* TiNb2Si2 (space group P4/mbm), (100) surface, 10.0 Å film: r²SCAN density of states within about 0.2 eV of the Fermi level 0.735 states/eV per atom
* CuIn2AsTe2 (space group I-4m2, tetragonal): HSE12 calculated band gap 0.89 eV